Computed values

| compound | symmetry | case | functional | remark | result |
|---|---|---|---|---|---|
| HfZrSSe2Te | - | sheet | DFT-r2SCAN | - | ionization potential 5.33 eV |
| S3Se5Sn4 | Cm | - | DFT-PBE | - | mean distance from S to its 3 nearest neighbours 2.623 Å; mean distance from Se to its 3 nearest neighbours 2.740 Å |
| Zr4CoAu | I422 | (100) surface, 13.3 Å film | MACE-MPA-0 (machine-learned potential) | - | surface energy 1.56 J/m² |
| I4MgPb | P-3m1 | neutral lead monovacancy (V_Pb), simulation box of 24 atoms | DFT (LDA) | - | net spin moment of the cell 0.001 μB; largest spin moment on one atom 0.000 μB |
| S4SnZr | Imma | (1 1 0) facet, thickness t = 5.1 Å | DFT-PBEsol | doubtful: it includes the strain energy of another functional's geometry | surface energy 0.47 J/m² |
| Ni2GeSi | P21/m | (001) surface, 17.0 Å film | rev-vdW-DF2 | - | work function 4.67 eV |
| CdPbTe2 | R3m | indium atom occupying a cadmium lattice site (In_Cd), site fraction 1/7 | DFT-r2SCAN | doubtful: it includes the strain energy of another functional's geometry | substitution energy 0.25 eV |
| δ-titanium mononitride | - | (1 1 0) facet, thickness t = 7.4 Å | DFT-PBE | doubtful: it includes the strain energy of another functional's geometry | surface energy 2.72 J/m² |